Computed values

WAlN2(11-20) surface (space group P3m1), 8.9 Å thick film by AM05 => density of states within about 0.2 eV of the Fermi level 0.281 states/eV per atom
TaTiSi2(010) surface (space group Cmmm), 11.4 Å thick film by PBE => density of states within about 0.2 eV of the Fermi level 0.614 states/eV per atom